Simulation summary

K2TiAt6 [Fm-3m]; r²SCAN + spin-orbit coupling; hole-band spin splitting: 0.00 meV; linear spin-splitting coefficient for holes: 0.00 eV Å; spin-orbit-induced spin splitting in the conduction band: 0.00 meV; k-linear conduction-band spin-splitting coefficient: 0.00 eV Å
Zn3GaRhO6 [R3m]; r²SCAN + spin-orbit coupling; hole-band spin splitting: 0.00 meV; spin-orbit-induced spin splitting in the conduction band: 0.00 meV
Sn3B3O7F [Pna21]; r²SCAN + spin-orbit coupling; hole-band spin splitting: 31 meV; spin-orbit-induced spin splitting in the conduction band: 16 meV; k-linear conduction-band spin-splitting coefficient: 0.15 eV Å
MgZrO3 [R3c]; r²SCAN + spin-orbit coupling; hole-band spin splitting: 13 meV; spin-orbit-induced spin splitting in the conduction band: 23 meV